First-principles data

Within r2SCAN+rVV10, the reaction Si-O + HF → Si-F + H-O of one molecule with one Si-O bond in Si32P4O74 model of phosphosilicate glass with one phosphorus atom per eight silicon atoms (at the saddle point for breaking one 1.63 Å bond between the attacked Si (bonded to 4 O) and the leaving O (bonded to 2 Si, bond angle 127°), selected for its low transition state) (remark: the glass is a bond-switching model) is found to have a partial-Hessian imaginary frequency (remaining host atoms fixed) of 489 1/cm, a distance between the attacked Si and the leaving O of 1.77 Å, an interatomic distance from the attacked Si center to the F of the reacting molecule of 1.98 Å, a r(F_mol···H_transferred) of 1.15 Å and a leaving O–transferred H separation of 1.21 Å.

The reaction Si-CH3 + H2O → Si-OH + CH4 of one molecule with one Si-CH3 bond in amorphous hydrogenated silicon carbonitride (a-SiCN:H) containing 39 at.% hydrogen (Si36N22C28H54 model) (at one 1.87 Å bond picked as typical, with the attacked Si bonded to 1 H and 3 C, and the leaving C to 3 H and 1 Si at angles of 105°, 113° and 114° to the bond, at the transition state) was studied in r2SCAN+rVV10 (remark: the glass is a bond-switching model), where its partial-Hessian imaginary frequency (remaining host atoms fixed) equals 1144 1/cm, its distance between the attacked Si and the leaving C equals 2.20 Å, its interatomic distance from the attacked Si center to the O of the reacting molecule equals 1.98 Å, its r(O_mol···H_transferred) equals 1.19 Å and its leaving C–transferred H separation equals 1.39 Å.

The reaction Si-H + H2 → Si-H + H2 of one molecule with one Si-H bond in hydrogenated amorphous SiC with 42 atomic percent hydrogen (simulated as Si40C44H60) (at one 1.48 Å bond picked as typical, with the attacked Si bonded to H at 1.48, C at 1.84, C at 1.88 and C at 1.95 Å, and the leaving H to 1 Si, at the transition state) was studied in r2SCAN+rVV10 (remark: the glass is a bond-switching model; other bonds change too), where its partial-Hessian imaginary frequency (remaining host atoms fixed) equals 1226 1/cm, its distance between the attacked Si and the leaving H equals 1.74 Å, its r(Si_attacked–H_mol) for the molecule's attacking atom equals 1.71 Å, its d(H_attacking–H_transferred) equals 1.18 Å and its distance between the leaving H and the transferred H equals 0.94 Å.

Within r2SCAN+rVV10, the reaction Si-C + H2 → Si-H + H-C of one molecule with one Si-C bond in Si32C16O48H32 model of organosilicate glass (SiCOH) in which one bridge in four is CH2 (in the activated complex, from one site chosen for its low-lying saddle point, scissile bond 1.86 Å, target Si with a first shell of 1 O and 3 C, leaving C with 2 H and 2 Si at 99°, 107° and 132° to the scissile bond) (remark: the glass is a bond-switching model; other bonds change too) is found to have a partial-Hessian imaginary frequency (remaining host atoms fixed) of 1266 1/cm, a distance between the attacked Si and the leaving C of 2.24 Å, a r(Si_attacked–H_mol) for the molecule's attacking atom of 1.68 Å, a d(H_attacking–H_transferred) of 1.11 Å and a leaving C–transferred H separation of 1.36 Å.

The reaction Si-O + NH3 → Si-NH2 + H-O of one molecule with one Si-O bond in amorphous SiOCN with 11% H (modelled as Si40O40N18C10H14) (at one 1.64 Å bond picked as typical, with the attacked Si bonded to 4 O, and the leaving O to 2 Si at an angle of 114° to the bond, at the transition state) was studied in r2SCAN+rVV10 (remark: the glass is a bond-switching model; the search may have missed a lower form), where its partial-Hessian imaginary frequency (remaining host atoms fixed) equals 402 1/cm, its distance between the attacked Si and the leaving O equals 2.56 Å, its interatomic distance from the attacked Si center to the N of the reacting molecule equals 1.80 Å, its r(N_mol···H_transferred) equals 1.26 Å and its leaving O–transferred H separation equals 1.15 Å.

Within r2SCAN+rVV10, the reaction B-O + H2O → B-OH + H-O of one molecule with one B-O bond in borosilicate glass with an atomic ratio B:Si = 4:15 (modeled as Si30B8O72) (at one 1.36 Å bond picked for a low transition state, with the attacked B bonded to 3 O, and the leaving O to 1 B and 1 Si at an angle of 141° to the bond, at the transition state) (remark: the glass is a bond-switching model) is found to have a partial-Hessian imaginary frequency (remaining host atoms fixed) of 1071 1/cm, a distance between the attacked B and the leaving O of 1.66 Å, an interatomic distance from the attacked B center to the O of the reacting molecule of 1.54 Å, a r(O_mol···H_transferred) of 1.25 Å and a leaving O–transferred H separation of 1.20 Å.

The reaction Si-CH3 + HCl → Si-Cl + CH4 of one molecule with one Si-CH3 bond in methylated silica glass (SiCOH) with three Si atoms for every two methyl groups (simulation cell Si27C18O45H54) (transition-state geometry for breaking one typical 1.84 Å bond joining the target Si (neighbors: 3 O, 1 C) to the leaving C (neighbors: 3 H, 1 Si, angles to this bond 107°, 112° and 113°)) was studied in r2SCAN+rVV10 (remark: the glass is a bond-switching model), where its partial-Hessian imaginary frequency (remaining host atoms fixed) equals 207 1/cm, its distance between the attacked Si and the leaving C equals 2.25 Å, its interatomic distance from the attacked Si center to the Cl of the reacting molecule equals 2.71 Å, its r(Cl_mol···H_transferred) equals 2.00 Å and its leaving C–transferred H separation equals 1.16 Å.

Within r2SCAN+rVV10, the reaction Si-O + H2O → Si-OH + H-O of one molecule with one Si-O bond in FSG dielectric (SiOF) with [F] = 7 at.% (Si36F8O68) (at one typical 1.62 Å bond of the attacked SiO4 unit, leaving O shared by 2 Si with a bond angle of 135°, transition-state values) (remark: the glass is a bond-switching model) is found to have a partial-Hessian imaginary frequency (remaining host atoms fixed) of 795 1/cm, a distance between the attacked Si and the leaving O of 1.93 Å, an interatomic distance from the attacked Si center to the O of the reacting molecule of 1.77 Å, a r(O_mol···H_transferred) of 1.17 Å and a leaving O–transferred H separation of 1.25 Å.

Within r2SCAN+rVV10, the reaction Ge-S + HF → Ge-F + H-S of one molecule with one Ge-S bond in GeS2 (amorphous) (at the saddle point for breaking one 2.35 Å bond between the attacked Ge (bonded to 2 S) and the leaving S (bonded to 2 Ge, bond angle 83°), selected for its low transition state) (remark: a learned potential made the glass; the attacked bond doesn't fully break) is found to have a partial-Hessian imaginary frequency (remaining host atoms fixed) of 408 1/cm, a distance between the attacked Ge and the leaving S of 2.56 Å, an interatomic distance from the attacked Ge center to the F of the reacting molecule of 2.12 Å, a r(F_mol···H_transferred) of 1.16 Å and a leaving S–transferred H separation of 1.63 Å.

The reaction Si-N + H2 → Si-H + H-N of one molecule with one Si-N bond in amorphous Si44N62H26 (a model of SiN:H at 20 at.% H concentration) (at the top of the reaction barrier for one typical 1.71 Å bond, first shell of the attacked Si: 4 N, of the leaving N: 3 Si at 111° and 131° to the bond) was studied in r2SCAN+rVV10 (remark: the glass is a bond-switching model; other bonds change too; the highest of 2 saddles; the attacked bond doesn't fully break), where its partial-Hessian imaginary frequency (remaining host atoms fixed) equals 451 1/cm, its distance between the attacked Si and the leaving N equals 1.81 Å, its r(Si_attacked–H_mol) for the molecule's attacking atom equals 2.43 Å, its d(H_attacking–H_transferred) equals 1.18 Å and its leaving N–transferred H separation equals 1.16 Å.

Within r2SCAN+rVV10, the reaction Si-O + H2 → Si-H + H-O of one molecule with one Si-O bond in non-crystalline silicon oxycarbide containing 9 atom % C but no H (simulation cell Si42C10O64) (at one typical 1.61 Å bond of the attacked SiO4 unit, leaving O shared by 2 Si with a bond angle of 121°, transition-state values) (remark: the glass is a bond-switching model; the attacked bond doesn't fully break) is found to have a partial-Hessian imaginary frequency (remaining host atoms fixed) of 1069 1/cm, a distance between the attacked Si and the leaving O of 1.78 Å, a r(Si_attacked–H_mol) for the molecule's attacking atom of 1.66 Å, a d(H_attacking–H_transferred) of 1.15 Å and a leaving O–transferred H separation of 1.13 Å.

The reaction Hf-O + H2O → Hf-OH + H-O of one molecule with one Hf-O bond in HfAl2O5 (amorphous) (at one 2 Å bond picked as typical, with the attacked Hf bonded to 7 O, and the leaving O to 1 Al and 2 Hf at angles of 103° and 121° to the bond, at the transition state) was studied in r2SCAN+rVV10 (remark: a learned potential made the glass; other bonds change too; the attacked bond doesn't fully break), where its partial-Hessian imaginary frequency (remaining host atoms fixed) equals 179 1/cm, its distance between the attacked Hf and the leaving O equals 2.03 Å, its interatomic distance from the attacked Hf center to the O of the reacting molecule equals 2.30 Å, its r(O_mol···H_transferred) equals 0.98 Å and its leaving O–transferred H separation equals 2.04 Å.

The reaction Si-C + H2 → Si-H + H-C of one molecule with one Si-C bond in amorphous SiBCN (hydrogen content 8 at.%, cell composition Si28B24N54C8H10) (transition-state geometry for breaking one typical 1.9 Å bond joining the target Si (neighbors: 2 N, 2 C) to the leaving C (neighbors: 2 B, 2 Si, angles to this bond 95°, 115° and 130°)) was studied in r2SCAN+rVV10 (remark: the glass is a bond-switching model; other bonds change too), where its partial-Hessian imaginary frequency (remaining host atoms fixed) equals 1174 1/cm, its distance between the attacked Si and the leaving C equals 2.27 Å, its r(Si_attacked–H_mol) for the molecule's attacking atom equals 1.61 Å, its d(H_attacking–H_transferred) equals 0.96 Å and its leaving C–transferred H separation equals 1.45 Å.

The reaction P=O + NH3 → P(NH2)-OH of one molecule with one P=O bond in Si28B6P4O75 glass (a borophosphosilicate with Si, B and P in the atomic proportions 14:3:2) (at one 1.45 Å bond picked as typical, with the attacked P bonded to O at 1.45, O at 1.56, O at 1.57 and O at 1.58 Å, and the double bond's O to 1 P, at the transition state) was studied in r2SCAN+rVV10 (remark: the glass is a bond-switching model), where its partial-Hessian imaginary frequency (remaining host atoms fixed) equals 1332 1/cm, its distance from the attacked P to the double bond's O equals 1.54 Å, its interatomic distance from the attacked P center to the N of the reacting molecule equals 1.91 Å, its r(N_mol···H_transferred) equals 1.32 Å and its distance from the double bond's O to the transferred H equals 1.22 Å.

The reaction Si-Si + H2O → Si-OH + H-Si of one molecule with one Si-Si bond in silicon-rich hydrogenated amorphous silicon nitride (SiN:H) with 13% H (modelled as Si52N56H16) (at one 2.5 Å bond picked as typical, with the attacked Si bonded to 3 N and 1 Si, and the leaving Si to 3 N and 1 Si at angles of 81°, 109° and 133° to the bond, at the transition state) was studied in r2SCAN+rVV10 (remark: the glass is a bond-switching model; the attacked bond doesn't fully break), where its partial-Hessian imaginary frequency (remaining host atoms fixed) equals 1303 1/cm, its Si–Si distance between the attacked center and the leaving atom equals 2.70 Å, its interatomic distance from the attacked Si center to the O of the reacting molecule equals 1.88 Å, its r(O_mol···H_transferred) equals 1.21 Å and its leaving Si–transferred H separation equals 1.82 Å.

Within r2SCAN+rVV10, the reaction Mg-O + H2O → Mg-OH + H-O of one molecule with one Mg-O bond in MgSiO3 (amorphous) (at one 1.91 Å bond picked for a low transition state, with the attacked Mg bonded to 5 O, and the leaving O to 1 Si and 2 Mg at angles of 88° and 170° to the bond, at the transition state) (remark: a learned potential made the glass; other bonds change too; the attacked bond doesn't fully break) is found to have a partial-Hessian imaginary frequency (remaining host atoms fixed) of 215 1/cm, a distance between the attacked Mg and the leaving O of 2.21 Å, an interatomic distance from the attacked Mg center to the O of the reacting molecule of 2.04 Å, a r(O_mol···H_transferred) of 1.87 Å and a leaving O–transferred H separation of 0.98 Å.